{"compound": "polar orthorhombic (Pca21) ZrO2 with Ce on 6.25% of the cation sites", "system": "(001) film at -1% biaxial strain, one quasi-random Zr30Ce2O64 cell, single domain, axis 1 the long one and 3 along the polarization as counted from fluorite", "method": "r²SCAN", "remark": "not checked against measurements", "effective thin-film piezoelectric coefficient d33,f (substrate-clamped, along the surface normal) [pm/V]": -3.15}
{"compound": "hexafluorobutadiene adsorbed on bare Ti(0001)", "system": "associative (non-dissociative) adsorption at 0.84 nm⁻²", "method": "rev-vdW-DF2", "remark": "the same calculation in r2SCAN+rVV10 missed its lab check; the program warned about an electronic state; at best metastable, as a reacted form is lower in r2SCAN+rVV10", "adsorption energy E_ads (negative = exothermic) [eV]": -0.50}
{"compound": "hydroxylated monoclinic ZrO₂ (-111) facet with 4.5 μ-OH groups per nm²", "system": "surface Zr atom (bonded to 6 O, and to N of the adsorbate; 1.5 Å below the adsorbate-free surface's top heavy atom; one of 2 alike) beside the adsorbed product of the step O-H* + Zr(NMe2)4 → O-Zr(NMe2)3* + HNMe2, adsorption density 0.75 nm⁻²", "method": "HSE06 ΔSCF on r²SCAN+rVV10 geometries", "remark": "its lab check passed, but had no case like this; the product may have lower forms; less sure for a transition metal in a compound", "Zr 3d5/2 binding energy shift relative to the substrate peak [eV]": -0.07}
{"compound": "α-cristobalite SiO₂(101) surface with 4.9 single silanol groups per nm²", "system": "Al atom (bonded to 3 Cl, and to O of the surface) of intact adsorbed Al2Cl6, adsorption density 0.61 nm⁻²", "method": "PBEsol ΔSCF on r²SCAN+rVV10 geometries", "remark": "not checked against measurements; partly dissociated, with a bond stretched by over 18%; at best metastable, as a reacted form is lower", "shift in Al 2p3/2 core ionisation energy relative to aluminum attached to 4 Cl in Al₂Cl₆ gas [eV]": -0.98}
{"compound": "pseudomorphic Pd on Ir(111)", "method": "RPBE", "remark": "the same calculation in r2SCAN+rVV10 missed its lab check on wetting; this method wrongly makes the bulk metal magnetic", "formation energy per atom of monolayer 1 relative to the unstrained bulk metal (negative = wetting) [eV]": -0.31, "layer-resolved formation energy per atom, ML 2, relative to unstrained bulk metal [eV]": -0.04, "layer-resolved formation energy per atom, ML 3, relative to unstrained bulk metal [eV]": 0.05, "Δγ for the first monolayer, bulk-metal reference [J/m^2]": -0.77}
{"compound": "bare ruthenium(0001)", "system": "reaction C4H9S* + NH3 → BuSH + NH2* at a full inhibitor layer of butanethiol (bound by BuSH → C4H9S* + ½ H2; 5.7 per nm²), A = 1.57 nm², P = 10 Pa", "method": "transition-state theory on optB88-vdW//r²SCAN+rVV10", "remark": "r2SCAN+rVV10 missed its lab check on layers' densities and losses; a higher saddle may lie on the way; includes a rearrangement of the surface", "Ea(from adsorbed state, 250 °C) in the Arrhenius rate law [eV]": 1.14, "lg(k/s⁻¹) for the reaction starting from the adsorbed state, 250 °C": 1.9}
{"compound": "CH3C(CH2)OH adsorbed on Ru/Si-terminated CsCl-type RuSi(110)", "method": "optB88-vdW//rev-vdW-DF2", "remark": "the same calculation in rev-vdW-DF2 missed its lab check", "E_ads (negative if bound) [eV]": -0.93, "formation energy referenced to gas-phase CH₄, H₂O and H₂ [eV]": 2.38}
{"compound": "gaseous SiCl2(AsH3)", "system": "name: (arsine)dichlorosilicon", "method": "ωB97X-D3(BJ)", "energy of zero-point vibrations [eV]": 0.764, "lowest harmonic frequency [cm⁻¹]": 68, "highest normal-mode frequency (harmonic) [cm⁻¹]": 2354}
{"compound": "initially bare (100)-oriented MgO after a surface uptake of 2.8 × 10¹⁴ HF/cm²", "system": "removal of one surface atom as H2O(g), in-plane supercell area: 1.41 nm2", "method": "RPBE//r²SCAN+rVV10", "remark": "not checked against measurements; a rebuilt layer, which a real surface needn't reach; an upper bound", "removal energy at the easiest site found, with any ligands taken from the surface [eV]": 1.29}
{"compound": "amorphous InGaZnO4", "system": "Ga atom (bonded to 4 O; 3.05 Å from the defect) at interstitial H (charge +1; as a hydroxyl; nearest metals In at 2.4 Å, In at 2.6 Å, Ga at 2.9 Å, In at 3.0 Å and Ga at 3.1 Å)", "method": "r²SCAN", "remark": "not checked against measurements; a learned potential made the glass; without the cell's charged background, about 0.2 eV higher per unit of positive charge; with the core hole its sign may differ", "initial-state Ga 1s binding energy relative to the average for gallium in the defect-free film [eV]": 0.28, "Ga 1s binding energy shift without final-state effects, relative to the same atom in the absence of the defect [eV]": 0.13}
{"compound": "a 5-layer stack of WSe2 in AbA CaC AbA BcB CbC stacking", "system": "sites lettered from the bottom, anions in capitals", "method": "HSE06 on r²SCAN+rVV10 geometries", "remark": "not checked against measurements", "difference in mean electrostatic potential at the atomic sites (layer 2 minus layer 1, counted from the bottom) [mV]": 51.0, "difference in mean electrostatic potential at the atomic sites (layer 3 minus layer 2, counted from the bottom) [mV]": -44.7, "difference in mean electrostatic potential at the atomic sites (layer 4 minus layer 3, counted from the bottom) [mV]": -45.4, "difference in mean electrostatic potential at the atomic sites (layer 5 minus layer 4, counted from the bottom) [mV]": -8.2}
{"compound": "bixbyite In₂O₃", "system": "tungsten–oxygen complex (W_In–Oᵢ), In site (6 × O, 2.13–2.23 Å), q = +1", "method": "r²SCAN", "remark": "such values missed their lab check", "O 1s binding energy shift relative to defect-free bulk in the initial-state approximation (single atom 3.2 Å from the defect centre) [eV]": 0.35, "O 1s binding energy shift relative to defect-free bulk in the initial-state approximation (single atom 3.3 Å from the defect centre) [eV]": 0.32, "initial-state O 1s core-level binding energy shift relative to pristine bulk for an atom 3.4 Å from the defect center (3rd highest value among 3 inequivalent site types at that distance) [eV]": -0.09, "O 1s BE(defective) − BE(pristine), initial state only, single atom, 2nd highest value of 3 kinds of site at 3.4 Å from the defect centre [eV]": 0.31, "initial-state O 1s ΔBE referenced to the defect-free host (1 atom, distance to defect center 3.4 Å, algebraic maximum over 3 nonequivalent sites at that distance) [eV]": 0.46, "O 1s binding energy shift relative to defect-free bulk in the initial-state approximation (single atom 3.6 Å from the defect centre) [eV]": 0.39}